## Si in-diffusion at the N-terminated ε-TaN(10-11) surface, 1.2 Si·nm⁻², most stable surface site → most stable 2.15–4.3 Å subsurface site
rev-vdW-DF2 results
remark: not checked against measurements; the saddle leads to a state with a displaced host atom
overall activation barrier E_a (not ZPE-corrected): 8.52 eV
ZPE correction to E_a: 0.02 eV
pre-exponential factor at 300 °C: 1.8e+12 s⁻¹

## rhombohedral YOF, Sc dopant on an Y site, chemical potentials referenced to the elemental phases
HSE results
remark: a hybrid suits this metal reservoir poorly; not checked against measurements
defect formation energy E^f for a mid-gap Fermi level: 0.71 eV
energetically most favorable charge state, Fermi level halfway between VBM and CBM: 0.00 e
formation energy at the VBM for charge state 0: 0.71 eV
formation energy at the VBM for charge state -1: 6.91 eV
formation energy at the VBM for charge state -2: 13.13 eV

## As2Se3 (C2/m), Re dopant on an As site, 4i site, CN = 6 (Se), mean d = 2.68 Å
r2SCAN+rVV10 results
Bader charge of the Re atom in charge state +2: 1.05 e
Bader charge of the Re atom in charge state +1: 1.04 e
Bader charge of the Re atom in charge state -1: 0.81 e

## Zn4SeS3 (P-43m), interstitial F, an ordered alloy, with the pure elements as reservoirs
HSE results
remark: a lower state may be missing; not checked against measurements
defect formation energy E^f for a mid-gap Fermi level: -1.97 eV
energetically most favorable charge state, Fermi level halfway between VBM and CBM: -1 e
formation energy at the VBM for charge state +1: -1.35 eV
formation energy at the VBM for charge state -1: -0.45 eV

## reaction SiF2I* → SiF2* + I* on Si-terminated ZrSi2(021) (axes c < a < b)
rev-vdW-DF2 results
remark: not checked against measurements
reaction energy E_rxn, non-interacting separate adsorbates: -0.88 eV

## amorphous In-Ga mixed oxide with a molar In-to-Ga ratio of 2:1, O atom (bonded to 2 In and 2 Ga; to 1 In and 2 Ga without the defect; 2.98 Å from the defect) at an O vacancy (charge 0; the missing O was bonded to 3 In; nearest metals In at 1.7 Å, In at 2.0 Å, In at 2.2 Å, In at 3.2 Å and In at 3.3 Å)
LAK on r2SCAN geometries results
remark: such values missed their lab check; a learned potential made the glass
nuclear quadrupole coupling constant C_Q of ¹⁷O: 4.46 MHz

## gas-phase dissociation MnCp(CO)(PF3)⁺ → Mn(CO)(PF3) + Cp⁺
ωB97M-V//ωB97X-D3(BJ) results
remark: not checked against measurements; a ground state's spin is unsure
dissociation energy (T = 0 K): 5.69 eV

## beta-Ga2O3 (C2/m), Al on Ga's site, charge 0, at a 6-fold site of Ga, Cs symmetry, atom: the defect's Al, with 6 O as neighbours
r²SCAN results
largest wavenumber from the one-atom partial Hessian (rest of the lattice frozen): 438 cm⁻¹
middle principal Einstein frequency of the atom with the rest of the lattice held fixed: 433 cm⁻¹
Einstein-oscillator wavenumber ν̃_E for one atom vibrating along its axis of smallest force constant in an otherwise rigid lattice: 388 cm⁻¹